Computed values

NaAg2BiO4 in P4/nmm, No. 129 | r2SCAN meta-GGA | product of resistivity and electron mean free path along the least favourable axis 98.9 ×10⁻¹⁶ Ω m²
Ba8PdN2 in C2/m | r2SCAN+rVV10 | product of resistivity and electron mean free path along the least favourable axis 133 ×10⁻¹⁶ Ω m² | spin polarisation of the current 0.0 %
Zr4TaZn3 in P4/mmm, No. 123 | r2SCAN meta-GGA | product of resistivity and electron mean free path along the least favourable axis 50.2 ×10⁻¹⁶ Ω m²
CrRh2Pt3 in Fddd | r2SCAN meta-GGA | product of resistivity and electron mean free path along the least favourable axis 12.9 ×10⁻¹⁶ Ω m²
MgZn2-type CaAl2 | r2SCAN meta-GGA | product of resistivity and electron mean free path along the least favourable axis 17.7 ×10⁻¹⁶ Ω m²
NbRuB in Pmma, No. 51 | r2SCAN meta-GGA | product of resistivity and electron mean free path along the least favourable axis 36.4 ×10⁻¹⁶ Ω m²
Tl4UTe5 in I4/m, No. 87 | r2SCAN+rVV10 | product of resistivity and electron mean free path along the least favourable axis 363 ×10⁻¹⁶ Ω m² | spin polarisation of the current -5 %
Y4BSe2S in I-4m2 | r2SCAN meta-GGA | product of resistivity and electron mean free path along the least favourable axis 34.9 ×10⁻¹⁶ Ω m²
Sr2Ag5Sn3 in Ibam, No. 72 | r2SCAN meta-GGA | product of resistivity and electron mean free path along the least favourable axis 37.1 ×10⁻¹⁶ Ω m²
TiAu4Zn5 in P4/mmm, No. 123 | r2SCAN meta-GGA | product of resistivity and electron mean free path along the least favourable axis 18.3 ×10⁻¹⁶ Ω m² | spin polarisation of the current -2 %
Cu2Au2Bi in P4/mbm, No. 127 | r2SCAN meta-GGA | product of resistivity and electron mean free path along the least favourable axis 12.8 ×10⁻¹⁶ Ω m²
Ga2BiAs in R3m, No. 160 | r2SCAN+rVV10 | product of resistivity and electron mean free path along the least favourable axis 811 ×10⁻¹⁶ Ω m²